CaSrTiZrO6 in F-43m
functional: DFT-PBEsol
frequency of the lowest Γ-point optical mode (negative values denote imaginary frequencies): -193.8 cm-1
mean electronic dielectric constant ε_∞: 5.353

Al4PAs2Sb in Pm
functional: GFN1-xTB (tight binding)
frequency of the lowest Γ-point optical mode (negative values denote imaginary frequencies): -34.76 cm-1